First-principles data

crystal, space group, case, theory, result, expt.
Y3Cu, "Pnma, #62", (101) surface plane, DFT-r2SCAN, E_surf 1.2 J/m², -
sphalerite-type cadmium(II) telluride, -, -, r2SCAN+rVV10, bulk modulus K 42 GPa, "bulk modulus = 42.4 GPa (cubic, 298 K)"
Eu3Ga5, "Cmcm, #63", -, DFT-r2SCAN, theoretical electronic band gap 0.0 eV, -
Ga4Al2O9, "P-3c1, #165", -, DFT-r2SCAN, theoretical lowest direct bandgap 4.64 eV, -